When ilmenite-type NiMnO3 is calculated with r2SCAN meta-GGA, the largest atomic magnetic moment is 2.43 μ_B, the magnetisation μ0M is 0.25 T and the energy of the lowest non-ferromagnetic order relative to the ferromagnetic state is -115 meV per magnetic atom. Experiment gives NiMnO3 (R-3) an ordered moment of 2.2 μB (for Mn, neutron diffraction) and a saturation magnetisation of 0.126 T (ilmenite, 298 K).